{"compound": "NH4Cl", "space_group": "P-43m", "method": "r2SCAN, with a whole hole", "X-ray absorption cross section at the first maximum of the nitrogen K edge in the full-core-hole approximation [Mb]": 7.922, "position of the lowest-energy peak in the nitrogen K-edge X-ray absorption spectrum calculated with a full 1s core hole [eV]": 405.8, "first inflection point of the N K-edge with a full core hole [eV]": 405.3, "position of the most intense feature in the nitrogen K-edge spectrum calculated with a full 1s hole [eV]": 405.8}